Computed values

* tetragonal Hf1 Ru1 Zr4 (No. 123): r²SCAN calculated band gap 0.00 eV
* Sc2AsS (R-3m): MACE-MPA-0 (machine-learned potential) shear modulus (Hill average) 61.29 GPa, Young's modulus (Hill average) 148.1 GPa, elastic constant C11 162.3 GPa, elastic constant C12 42.63 GPa, elastic constant C13 52.24 GPa, elastic constant C33 142.4 GPa
* rhombohedral Al2 N5 Sc2 Y1 (No. 166): GGA-PBEsol lowest optical phonon at the zone centre (negative if imaginary) 96.48 cm⁻¹, mean electronic relative permittivity 8.960, lattice thermal conductivity across the c axis at 300 K 10.69 W/(m K), long-wavelength refractive index (mean over directions) 2.993
* Mo2Nb2CN3 (Pmm2): GGA-PBEsol bulk modulus 359 GPa
* tetragonal As1 In2 Li1 S2 (No. 119): LDA calculated band gap 0.51 eV
* rhombohedral Au6 Nb1 Ta2 (No. 166): HSE calculated band gap 0.00 eV
* orthorhombic Ta5 Zr1 (No. 65): SevenNet-0 (machine-learned potential) formation energy 0.08 eV per atom
* WTe3Se8 (R-3m): r2SCAN+SOC (remark: doubtful: it includes the strain energy of another functional's geometry) energy of mixing from TeSe2 and WSe2 in the R-3m structure 16.65 meV/atom
* AgGaCl3Br (P1): r²SCAN (remark: without LO-TO splitting) highest zone-center phonon frequency 360 cm⁻¹
* AgTeF6 (Fm-3m), +1.6% biaxial strain in the (111) plane: vdW-DF-cx density of states within about 0.2 eV of the Fermi level 0.166 states/eV per atom, energy relative to the unstrained cell 0.586 meV/atom, mean in-plane stress, positive in tension 0.315 GPa
* damiaoite (PtIn$_2$): GGA-PBEsol (remark: doubtful) density of states within about 0.4 eV of the Fermi level 0.346 states/eV per atom
* tetragonal Al2 Au1 Ca1 Ga1 (No. 107): vdW-DF volume 21.1 Å³ per atom